Within PBEsol, Rh2NiAl4 (space group R-3m) is found to have a density of states within about 0.2 eV of the Fermi level of 0.295 states/eV per atom.
Within LDA, CoNi₂Cd (space group P4/mmm, no. 123) is found to have a density of states within about 0.2 eV of the Fermi level of 0.983 states/eV per atom, a mean Fermi velocity of 2.729 10⁵ m/s, a spin polarisation near the Fermi level of -62.05 % and a largest spin moment on one atom of 1.712 μB.
Within r2SCAN, Au5NiBi (space group P4/mmm) is found to have a density of states within about 0.2 eV of the Fermi level of 0.498 states/eV per atom.
Nb₈Fe (space group I4/mmm, no. 139) was studied in PBEsol, where its density of states within about 0.2 eV of the Fermi level equals 0.935 states/eV per atom, its shear modulus (Hill average) equals 50.71 GPa, its Young's modulus (Hill average) equals 139.9 GPa, its elastic constant C11 equals 296.6 GPa, its elastic constant C12 equals 141.8 GPa and its elastic constant C13 equals 141.1 GPa.
Within PBEsol, MnZn (space group P4/mmm, no. 123) is found to have a density of states within about 0.2 eV of the Fermi level of 0.724 states/eV per atom, a mean Fermi velocity of 3.928 10⁵ m/s, a spin polarisation near the Fermi level of -41.63 %, a shear modulus (Hill average) of 62.07 GPa, a Young's modulus (Hill average) of 158.8 GPa and an elastic constant C11 of 194.6 GPa.
Within LDA, Hf₅Ir (space group Cmmm, no. 65) (at a pressure of 4 GPa) is found to have a density of states within about 0.2 eV of the Fermi level of 1.263 states/eV per atom.
Within PBEsol+SOC, Au₂CoSn (space group F4̄3m, no. 216) is found to have a density of states within about 0.2 eV of the Fermi level of 0.891 states/eV per atom, a largest spin moment on one atom of 1.347 μB and a largest orbital moment on one atom, in size of 0.163 μB.
Within LDA, ZrNiGe4 (space group P4/mmm) is found to have a density of states within about 0.2 eV of the Fermi level of 0.454 states/eV per atom.
Gd₂PtAl₄Si₂ (space group I4/mmm, no. 139) was studied in MS-B86bl, where its density of states within about 0.2 eV of the Fermi level equals 0.368 states/eV per atom, its spin polarisation near the Fermi level equals -9.05 % and its largest spin moment on one atom equals 6.897 μB.
Pd₄Co₅Ni (space group P6̄m2, no. 187) was studied in MS-B86bl, where its density of states within about 0.2 eV of the Fermi level equals 0.911 states/eV per atom, its spin polarisation near the Fermi level equals -63.26 % and its largest spin moment on one atom equals 1.961 μB.
Tl₄SSe (space group C2/m, no. 12) (under biaxial strain of -1.6% in the (010) plane) was studied in HSE03, where its density of states within about 0.2 eV of the Fermi level equals 0.053 states/eV per atom.
Os4FeGa5 (space group P4/mmm) was studied in r²SCAN+SOC, where its density of states within about 0.2 eV of the Fermi level equals 0.709 states/eV per atom, its largest spin moment on one atom equals 2.189 μB and its largest orbital moment on one atom, in size equals 0.037 μB.